ωB97M-V/C-PCM//B3LYP-D4 run on cleavage of the Ge–O bond by HF in water for the Ge(OH)3-OSiH3 cluster model of oxidized SiGe, no further explicit waters, etchant at 1 mol/L, an alternative to the lowest path found, associative path (remark: this method missed its lab check) finished: Gibbs free energy barrier at 25 °C (largest rise from the reactants or any preceding minimum) = 84.3 kJ mol⁻¹
DD-PBE0 on HSE06 geometries run on MgO (space group Fm-3m), Ni on Mg's site, charge +1, spin 1/2, about D4h symmetry, nucleus: Mg with 6 O at 2.07 to 2.31 Å, 4.25 Å from the atom with the most spin, mean of 4 alike (remark: the isotropic part lacks core polarization) finished: isotropic HFCC of magnesium-25 = -0.56 MHz, anisotropic ²⁵Mg hyperfine coupling constant b (A∥ = a + 2b) = -0.05 MHz